First-principles data

Task: estimate the transition-state theory on r2SCAN+rVV10 (no better than guessing on published processes) result for the initial uptake of bis(ethylcyclopentadienyl)ruthenium after the inhibitor acetylacetone (enol) (100 Pa; a full layer wherever it stays) on Cu2O(100) at a bridging OH coverage of 5.6 nm⁻² (a proxy for the native oxide on Cu) versus methyl-modified amorphous SiO2 at Si-CH3 and OH coverages of 2.8 and 1.4 nm⁻², respectively (a proxy for SiOCH) (precursor pressure of 10 Pa) (remark: this method missed its lab check on sticking probabilities; first steps on ideal surfaces, not a film's selectivity; one patch of a glass that a learned potential made; the limits are for a further step that takes 1 s or no time; the slab may have a lower form; this approach missed its lab check on selectivity; uptake on SiOCH may be too high; uptake on oxidised Cu may be too low).
Answer: lower-bound estimate of the decadic logarithm of the uptake-rate ratio of oxidised Cu to SiOCH at 150 °C -16.9 and upper limit of log10 of the uptake rate on oxidised Cu over that on SiOCH at 150 °C -7.2